Calculated properties

Crystal	Space group	System	Theory	Remark	Result
diamond cubic Si	Fd-3m	interstitial N, charge 0, spin 1/2, about Cs symmetry, nucleus: Si with 1 N at 1.78 Å and 4 Si at 2.33 to 2.65 Å, 2.65 Å from the atom with the most spin	r2SCAN on HSE06 geometries	rough, as it's sensitive to the k-mesh; the isotropic part lacks core polarization	Fermi-contact hyperfine coupling a for silicon-29 -13.5 MHz; axial spin-dipolar term b of the ²⁹Si A-tensor (A∥ = a_iso + 2b) -2.23 MHz
dissociation of Mo(HCl)NCl4* into MoNCl4* and HCl* on Mo/N-terminated β-Mo2N(001)	-	-	rev-vdW-DF2	this method puts whole depositions too far uphill	energy change of the surface reaction, each species adsorbed on its own -0.27 eV
bridged organosilica glass (SiCOH) with 25% CH2 and 75% O bridges (simulated as Si32C16O48H32)	-	one CO2 molecule, most favorable site in one cell, center to nearest glass atom 3.02 Å before insertion, shortest contact after insertion 2.64 Å for O–H, no thermal motion	r2SCAN+rVV10	the glass is a bond-switching model	ω_harm of the guest (7th highest mode, fixed host) 60 1/cm; ω_harm of the guest (8th highest mode, fixed host) 40 1/cm; ω_harm of the guest (9th highest mode, fixed host) 30 1/cm
the transition state of the gas-phase abstraction SiH4 + O → SiH3 + OH	-	triplet path	ωB97X-D3(BJ)	a structure keeps a stray imaginary mode	abs(ν_imag) 554 1/cm; r_Si–O (extra reactant–reactant bond) 3.00 Å; order of the additional silicon-oxygen bond between the two reacting species from Mayer analysis 0.13; sum of Hirshfeld charges on the atoms of the first reactant 0.11 e; sum of atomic spin populations over the first reactant 0.37
pristine TiN(100)	-	I atom (bonded to C, and to Ti of the surface) of intact adsorbed EtI, adsorption density 0.86 nm⁻²	r2SCAN+rVV10	-	bonded I–C distance 2.18 Å; I–Ti bond length to the surface 3.07 Å; vertical distance above the highest heavy atom of the adsorbate-free surface 3.0 Å
the gas-phase reaction AlH2(Me-amd) → AlH + HMe-amd	-	HMe-amd: N,N'-dimethylacetamidine, Me-amd: N,N'-dimethylacetamidinate	ωB97M-V//PBE0-D3(BJ)	this method missed its lab check on main-group barriers; the saddle lies below the separated products; a bond opens before this saddle, over an unknown barrier	ΔH‡ at 298 K for one step 269.5 kJ/mol
polar orthorhombic (Pca21) ZrO2 with Ce on 18.8% of the cation sites	-	0 GPa, Zr26Ce6O64 quasirandom supercell, single configuration	HSE06 hybrid DFT	not checked against measurements	bulk modulus (Voigt–Reuss–Hill average) 203 GPa; G_VRH 93 GPa
organosilicate glass (SiCOH) with two methyl groups to three Si (modelled as Si27C18O45H54)	-	one NH3 molecule, at one cell's bottleneck, centred 1.9 Å from the nearest atom of the undisturbed glass, closest contact H to H 2.11 Å, at the transition state	r2SCAN+rVV10	the glass is a bond-switching model; what the saddle joins is unconfirmed; the barrier is only a lower bound for its path; a lower path may be missing	guest harm. vib. freq. (highest, glass fixed) 3570 1/cm; 2nd highest harmonic eigenfrequency of the guest with the glass immobilised 3550 1/cm; 3rd highest harmonic eigenfrequency of the guest with the glass immobilised 3440 1/cm; ω_harm of the guest (4th highest mode, fixed host) 1660 1/cm; ω_harm of the guest (5th highest mode, fixed host) 1640 1/cm; ω_harm of the guest (6th highest mode, fixed host) 1060 1/cm
methylated amorphous SiO2 (a model of SiOCH), with 2.8 Si-CH3 and 1.4 OH per nm²	-	dicarbonyl(cyclopentadienyl)(ethyl)ruthenium adsorbed on a full inhibitor layer of (dimethylamino)trimethylsilane (bound by SiMe3(NMe2) + H* → SiC3H9* + C2H7N; 0.7 per nm²), 1.45 nm² cell, gas at 10 Pa	transition-state theory on HSE06-D3(BJ)//r2SCAN+rVV10	not checked against measurements; one patch of a glass that a learned potential made; the slab may have a lower form; with estimated vibrations	base-10 logarithm of the equilibrium fractional coverage of the intact adsorbate at 250 °C, without reactions -8.1
bare Ru(0001) surface	-	bis(ethylcyclopentadienyl)ruthenium adsorbed on a full inhibitor layer of N,N-dimethylaniline (bound by PhNMe2 → C8H10N* + ½ H2; 1.9 per nm²), 1.57 nm² of surface per supercell	r2SCAN+rVV10	not checked against measurements	adsorption energy for molecular (undissociated) adsorption, negative if favourable -0.89 eV
adsorbed (CH3)3In on a bare GaAs(110) surface	-	adsorbed as the whole molecule, 0.74 per square nanometre	r2SCAN+rVV10	partly dissociated, with a bond stretched by over 18%; at best metastable, as a reacted form is lower in r2SCAN+rVV10	d_min(In_ads-As_surf) 2.70 Å; d_min(C_ads-Ga_surf) 2.02 Å; maximum change in In–C bond length upon adsorption 0.569 Å
wurtzite AlN with B on 8.33% of the cation sites	-	(0001) film at +1% biaxial strain, one quasi-random Al44B4N48 cell, single domain	DFT-LDA	not checked against measurements	elastic stiffness C11 394 GPa; elastic stiffness C12 133 GPa; elastic stiffness C13 117 GPa; elastic stiffness C33 355 GPa; elastic stiffness C44 125 GPa
cubic Y2O3	Ia-3	N on O's site next to interstitial H, in its lowest form at each charge	DD-r2SCAN	the pair may not be bound; not checked against measurements	relaxation volume in charge state -2 with the Fermi level at the valence band maximum 8.4 Å3; trace of the relaxation volume tensor for q = -2, E_F at the CBM -1.0 Å3; min. slope of formation energy vs. (001) biaxial tensile strain across orientational variants of the defect, q = -2, E_F = VBM -83 meV/%; largest (most positive) strain derivative of the formation energy among defect orientations, (001) biaxial tension, charge state -2, Fermi level at the valence band maximum -80 meV/%; lowest slope of formation energy vs. tensile strain among defect orientations, uniaxial stress along [110], charge -2, Fermi level at the valence band maximum -53 meV/%; max ∂E_form/∂ε for [110] uniaxial stress, tension positive, maximum taken over orientations, charge state q = -2, ε_F = VBM -12 meV/%
reaction Mo((CH3)3CN)2(N(CH3)2)2* → Mo((CH3)3CN)(N(CH3)2)2* + (CH3)3CN* on Mo(321)	-	-	r2SCAN+rVV10//rev-vdW-DF2	this method puts whole depositions too far uphill	energy change of the surface reaction, each species adsorbed on its own -2.23 eV
H_i defect in amorphous In-Ga-Zn oxide, cation ratio In:Ga:Zn = 1:3:2	-	averaged over all O with 1 In and 3 Zn nearest neighbours	r2SCAN meta-GGA	a learned potential made the glass; not checked against measurements	relative site energy versus the average O site (q = +1) -0.24 eV
dissociation of adsorbed Al(C2H5)2I into adsorbed Al(C2H5)2 and an adsorbed I atom on Al-terminated γ-TiAl(110)	-	-	optB88-vdW//rev-vdW-DF2	the same calculation in rev-vdW-DF2 missed its lab check; no saddle was found on the path; a reactant or product has no intact minimum; further bonds break past the saddle	E_a along the proposed path (from the adsorbed reactant) 0.00 eV; maximum energy along the proposed reaction path, relative to the gas-phase reactant -1.48 eV
α-aluminium oxide	R-3c, rhombohedral	nearest-neighbor N_O–N_O pair, lowest-energy configuration for each charge state	HSE06 hybrid DFT	the supercell may bias an open shell's anisotropy; not checked against measurements	ΔE_form at ε_vol = -1.5% (hydrostatic), q = +2, E_F at VBM 198 meV; ΔE_form at ε_vol = +1.5% (hydrostatic), q = +2, E_F at VBM -197 meV; strain-induced shift in formation energy under -2% in-plane biaxial strain on (001), q = +2, E_F = E_VBM 609 meV; strain-induced shift in formation energy under +2% in-plane biaxial strain on (001), q = +2, E_F = E_VBM -215 meV; formation energy at -1% strain under [100] uniaxial stress relative to the unstrained crystal, charge state +2, energetically most favourable orientation, Fermi level at the valence band maximum 94 meV; formation energy at +1% strain under [100] uniaxial stress relative to the unstrained crystal, charge state +2, energetically most favourable orientation, Fermi level at the valence band maximum -64 meV
cubic nickel monoaluminide	Pm-3m, cubic	(5 -1 1) surface, unreconstructed, vicinal to Al-ended (100), lowest-energy edge termination in PBEsol at midway chemical potentials, whose least coordinated atom is Al with 7 neighbours, with 1 fewer Al atom per period than the crystal and its terraces would have	DFT (PBEsol)	not checked against measurements	vacuum work function 4.18 eV
parallel bilayer of SnSe2 with its upper layer shifted 5/6 of the cell's long diagonal from AbC CaB stacking	-	sites lettered from the bottom, anions in capitals, AbC AbC is at 1/3	r2SCAN+rVV10	not checked against measurements	ΔE relative to AbC AbC stacking 59.32 meV per unit cell; van der Waals gap (distance between facing atomic planes) 3.598 Å
cyclo[CH2CHCHCHCH2CHCHCH] adsorbed on Rh(111)	-	-	rev-vdW-DF2	-	q_Bader(ads) -0.21 e; ΔΦ upon adsorption (1 adsorbate per 1.01 nm²) -1.19 eV; ω_max of the adsorbate (harmonic) 2969 1/cm
underdense amorphous InGaZnO4 of density 4.75 g/cm³	-	H atom (neighbours Zn at 1.84 Å (which has 3 O), In at 1.94 Å (5 O), Zn at 1.97 Å (3 O); nearest O at 2.73 and 2.74 Å) at an O vacancy holding two H (charge +2; as one H on metal and a hydroxyl; the missing O was bonded to 1 In and 3 Zn; nearest metals Zn at 1.9 Å, In at 1.9 Å, Zn at 2.0 Å, Zn at 3.1 Å and Zn at 3.2 Å)	HSE06 on r2SCAN geometries	such values missed their lab check, which had only other elements; a learned potential made the glass; the sign means little, as η is near 1	²H quadrupole coupling constant C_Q 0.039 MHz; EFG tensor asymmetry 0.99
monoclinic Hf0.5Zr0.5O2, space group P21/c, doped with gadolinium (6.25% of cation sites) and containing 1.56% compensating oxygen vacancies	-	lattice-matched to the polar phase's (001) plane under -1% biaxial strain, own minimum-energy orientation, cation disorder from a single Hf15Zr15Gd2O63 SQS	HSE06 on r2SCAN+rVV10 geometries	not checked against measurements; 4f levels left out	highest occupied electronic level measured from that of the polar Pca2_1 film, with energies lined up at the anions -0.07 eV; CBM position referenced to the CBM of the polar Pca21 film, using anion alignment 0.39 eV
metathesis reaction Ti(CH3)Cl3 + Si2H6 → TiH(CH3)Cl2 + SiH3SiH2Cl in the gas phase	-	-	transition-state theory with Eckart tunneling on PW6B95-D3(BJ)//ωB97X-D3(BJ)	not checked against measurements	log10(k_∞/cm³ molecule⁻¹ s⁻¹) at 100 °C -29.8; log10(k_∞/cm³ molecule⁻¹ s⁻¹) at 200 °C -26.6; log10(k_∞/cm³ molecule⁻¹ s⁻¹) at 300 °C -24.5; log10(k_∞/cm³ molecule⁻¹ s⁻¹) at 400 °C -23.0
non-crystalline In–Ga–Zn oxide with [In]:[Ga]:[Zn] = 3:1:1	-	O atom (bonded to 1 In, 2 Ga and 1 Zn at 1.87 to 2.61 Å), undefected host, quenched structure no. 3	LAK on r2SCAN geometries	such values missed their lab check; a learned potential made the glass	C_Q(¹⁷O) 4.17 MHz
clean Si0.75Ge0.25(001)-2×1, strained to the lattice of Si (−1.0%)	-	reaction SiH3CH3(g) → SiH2CH3* + H* (dissociative adsorption) at the two atoms of one dimer (bare Ge and bare Ge), 2.36 nm² cell	r2SCAN+rVV10	not checked against measurements; one random arrangement of the alloy	ΔE_ads before reaction (negative if bound) -0.55 eV; reaction energy with the separated reactants as the zero of energy, to the product -1.68 eV
monoclinic hafnium dioxide	P21/c, monoclinic	Ag_i, spin state with total moment 1 μB for defect charge 0 and 0 μB for defect charge -1	DD-r2SCAN	one charge is never the lowest (negative U); one vibration describes it poorly; the host also self-traps holes; such values missed their lab check	photoluminescence linewidth at 0 K for recombination of a valence-band hole with the defect in charge state -1 0.47 eV
monoclinic (P21/c) ZrO2 with C on 3.12% of the cation sites	-	stress-free, one quasi-random Zr31CO64 cell	r2SCAN+rVV10	not checked against measurements	average high-frequency dielectric constant ε_∞ 4.79
gas-phase dissociative ionization e⁻ + Rh(hfac)(cod) → Rh(hfac) + cod⁺ + 2 e⁻	-	cod: 1,5-cyclooctadiene, hfac: hexafluoroacetylacetonato	r2SCAN-D4//ωB97X-D3(BJ)	not checked against measurements; a ground state's spin is unsure	0 K thermochemical threshold energy 12.46 eV
reaction Al(CH3CH(CH2)CH3)I* → AlI* + CH3CH(CH2)CH3* on Al-terminated θ-CuAl2(001)	-	-	harmonic transition-state theory on RPBE//rev-vdW-DF2	-	log₁₀ of the forward rate constant k_f (s⁻¹) at 200 °C 6.2; log₁₀ of the forward rate constant k_f (s⁻¹) at 300 °C 7.3; log₁₀ of the forward rate constant k_f (s⁻¹) at 400 °C 8.1; base-10 logarithm of the per-site reverse rate constant in s⁻¹ at 300 °C and unit coverages 8.8
CH2CNC* on Co/Si-terminated CoSi(100)	-	-	rev-vdW-DF2	this method missed its lab check	formation energy E_f with respect to gaseous CH4, NH3 and H2 4.24 eV
initially bare bixbyite In2O3(111), after adsorbing 10.1 H per nm²	-	1.78 nm² cell	r2SCAN+rVV10	a rebuilt layer, which a real surface needn't reach; electrons probably enter the slab's conduction band, so it's sensitive to the cell and method; from a provisional projection	mean ICOHP of the intact O–In back bonds before modification, for surface O bonded to 1 H of the added atoms -3.75 eV; post-modification mean ICOHP of surviving back bonds to In at surface O bonded to 1 added H -2.99 eV
zinc-blende gallium monophosphide	F-43m, cubic	N_i	DD-RSH-CAM	-	closest nitrogen–phosphorus distance, charge state +1 1.69 Å; closest nitrogen–phosphorus distance, charge state 0 1.61 Å; closest nitrogen–phosphorus distance, charge state -1 1.62 Å